First-principles data

Crystal	Space group	Functional	Result
Sn2BiSb2	R-3m	r²SCAN+rVV10	n(Sn 5s) per atom summed over filled states 1.6; occupied Sn 5s band center relative to the Fermi level -7.00 eV; n(Sn 5p) per atom summed over filled states 2.4; occupied Sn 5p band center relative to the Fermi level -3.33 eV; n(Bi 6s) per atom summed over filled states 1.9; occupied Bi 6s band center relative to the Fermi level -11.02 eV
Tl2Zn3RhF12	C2/m	r2SCAN	n(Rh 4d) per atom summed over filled states 6.6; barycentre of the filled part of the Rh 4d band referenced to the valence band edge E_v -3.52 eV; n(F 2p) per atom summed over filled states 5.7; barycentre of the filled part of the F 2p band referenced to the valence band edge E_v -3.59 eV
Mg2In2Se4S	P-3m1	r²SCAN+rVV10	n(In 5s) per atom summed over filled states 1.0; barycentre of the filled part of the In 5s band referenced to the valence band edge E_v -6.28 eV; n(In 5p) per atom summed over filled states 1.6; n(Se 4p) per atom summed over filled states 4.8; barycentre of the filled part of the Se 4p band referenced to the valence band edge E_v -2.28 eV; n(S 3p) per atom summed over filled states 5.4
Sr8CoMn2N8	C2/m	r2SCAN	n(Co 3d) per atom summed over filled states 7.6; occupied Co 3d band center relative to the Fermi level -2.14 eV; n(Mn 3d) per atom summed over filled states 5.4; occupied Mn 3d band center relative to the Fermi level -3.08 eV; n(N 2p) per atom summed over filled states 4.5; occupied N 2p band center relative to the Fermi level -3.13 eV
C13H15FO2	P-1	r²SCAN+rVV10	n(C 2p) per atom summed over filled states 2.8; barycentre of the filled part of the C 2p band referenced to the valence band edge E_v -4.47 eV; n(H 1s) per atom summed over filled states 0.7; barycentre of the filled part of the H 1s band referenced to the valence band edge E_v -4.88 eV; n(O 2p) per atom summed over filled states 4.4; barycentre of the filled part of the O 2p band referenced to the valence band edge E_v -3.13 eV
Rb5TcO4F2	Amm2	r2SCAN	n(F 2p) per atom summed over filled states 5.8; barycentre of the filled part of the F 2p band referenced to the valence band edge E_v -4.82 eV
KAgPb2	Cmcm	r2SCAN	n(Pb 6p) per atom summed over filled states 2.7; occupied Pb 6p band center relative to the Fermi level -2.17 eV
Rb3Hg2Br5Cl2	I4/mmm	r²SCAN+rVV10	n(Cl 3p) per atom summed over filled states 5.7; barycentre of the filled part of the Cl 3p band referenced to the valence band edge E_v -1.90 eV
ZnIn3Ga3Ge2	P-62m	r2SCAN	n(Zn 3d) per atom summed over filled states 9.9; occupied Zn 3d band center relative to the Fermi level -7.81 eV; n(In 5s) per atom summed over filled states 1.3; occupied In 5s band center relative to the Fermi level -4.37 eV; n(In 5p) per atom summed over filled states 1.6; occupied In 5p band center relative to the Fermi level -4.37 eV
Y2NbRu5Si2	P4/mbm	r2SCAN	n(Si 3p) per atom summed over filled states 2.6; occupied Si 3p band center relative to the Fermi level -4.07 eV
C36H36Fe2O2S2Sn	P1	r²SCAN+rVV10	n(S 3p) per atom summed over filled states 2.7; barycentre of the filled part of the S 3p band referenced to the valence band edge E_v -5.70 eV
CaPt2Al4	Pnma	r2SCAN	n(Pt 5d) per atom summed over filled states 9.1; occupied Pt 5d band center relative to the Fermi level -4.16 eV; n(Al 3p) per atom summed over filled states 2.2; occupied Al 3p band center relative to the Fermi level -3.44 eV